We ran HSE06 at r²SCAN's lattice on In_Si-H_i in diamond cubic Si (charge 0, C1 but nearly Cs symmetry, local vibrational mode: the highest of 2, mainly a stretch of Si-H) (remark: rough, as the stretch pulls hard on its neighbours) and found that its ω_harm (64-site cell, 1 k-point) is 2278 1/cm.
We ran PBEsol at r²SCAN's lattice on H_i-O_i in α-quartz SiO2 (P3221) (charge +1, C1 symmetry, local vibrational mode: the 3rd highest of 3, mainly a stretch of O-O, in a phonon gap) (remark: its lab check passed, but had no case like this; may lie within the host's longitudinal optical band) and found that its vibrational frequency in the harmonic approximation is 890 1/cm.